1. Pt7Ag8Sn [No. 166], (0001) surface plane, slab: large: DFT (r2SCAN) adsorption energy of H2O by r2SCAN -0.43 eV, adsorption energy of NH3 by r2SCAN -0.73 eV, adsorption energy of H2O less that of NH3 by r2SCAN 0.31 eV
2. TiRu2OsAl2 [No. 164]: DFT (r2SCAN) magnetic moment 0.00 μB per atom
3. YGa6Sb3Se6 [No. 186]: r2SCAN+rVV10 bulk modulus 45 GPa
4. antiperovskite Mn3NiN [Pm-3m]: DFT (r2SCAN) largest atomic moment 3.08 μB, magnetisation 0.00 T, size of the spin polarisation at Fermi level 0.00 %, lead of parallel spins over the best other order -42 meV per magnetic atom
5. Sc6Ta2C7 [No. 225], He_i center: DFT (r2SCAN) (remark: in a cell of 15 atoms) binding energy of one added He atom -0.99 eV, volume that one added He atom takes up 2.7 Å³
6. TiNi15Cu14H16 [No. 1]: DFT (r2SCAN) shear modulus 65 GPa, Young's modulus 175 GPa
7. Mg4HfSn4GeF30 [No. 1]: DFT (r2SCAN) density 4.12 g/cm³, energy above competing phases 29 meV/atom, cohesive energy 4.60 eV/atom
8. Y7As3Se6 [C2/m]: G₀W₀@r2SCAN, before the exciton calculated band gap by G0W0, before the exciton 0.94 eV
9. Hf2V3Re [No. 194], (10-13) surface plane: DFT (r2SCAN) surface energy 2.72 J/m²
10. Au2TlP2 [No. 63]: DFT (r2SCAN) volume 21.4 Å³ per atom
11. La10Bi8O27 [No. 1]: DFT (r2SCAN) formation energy -2.66 eV per atom
12. Li6Mg5Ni14Cu4Bi16 [No. 166]: r2SCAN+rVV10 Young's modulus 84 GPa
13. Y2RuIr [No. 51], (1 1 1) surface plane: DFT (r2SCAN) surface energy 1.34 J/m²
14. Ga2SeO6 [P42/mnm]: DFT (r2SCAN) shear modulus 113 GPa, Young's modulus 290 GPa
15. FrLiAl4Sb2Te4 [No. 5], (0 0 1) surface plane: r2SCAN+rVV10 semilocal ionisation energy 4.21 eV, semilocal electron affinity 2.40 eV
16. Pt2CuB [Immm], (130) surface: DFT (r2SCAN) work function 5.29 eV
17. W8SnBi [No. 123]: r2SCAN+rVV10 formation energy 0.11 eV per atom
18. Y2Zn3N4 [No. 11]: DFT (r2SCAN) magnetic moment 0.00 μB per atom
19. Sc4Pt3Sb4 [No. 115]: DFT (r2SCAN) density 8.40 g/cm³, cohesive energy 5.16 eV/atom, states at Fermi level 0.136 per eV per atom
20. NiSeO4 [No. 63]: r2SCAN+U+rVV10 largest atomic moment 1.71 μB, magnetisation 0.00 T, lead of parallel spins over the best other order -13 meV per magnetic atom
21. Ge(SeO3)(TeO3) [No. 198], (1 1 1) surface plane: r2SCAN+rVV10 surface energy 0.97 J/m²
22. Cu3PSe2S2 [No. 31]: DFT (r2SCAN) volume 18.7 Å³ per atom
23. Ti7WC8 [Fm-3m]: DFT (r2SCAN) formation energy -0.90 eV per atom
24. Ba16Ag15Sb15PH [No. 38]: r2SCANh volume 31.5 Å³ per atom